First-principles data

| Formula | Theory | Zero-point vibrational correction to E_g [meV] | E_g(300 K) − E_g(static) [meV] | dE_g/dT near 300 K [meV/K] |
|---|---|---|---|---|
| rock salt barium monoxide | PBEsol's harmonic phonons, and in part a learned potential's expansion of a structure that it relaxed and DFT didn't | -245 | -149 | 0.222 |
| half-Heusler LiMgP | PBEsol's harmonic phonons, and in part a learned potential's expansion of a structure that it relaxed and DFT didn't | -85 | -121 | -0.222 |
| fluorite-type barium fluoride | PBEsol's harmonic phonons, and in part a learned potential's expansion of a structure that it relaxed and DFT didn't | -671 | -1072 | -2.142 |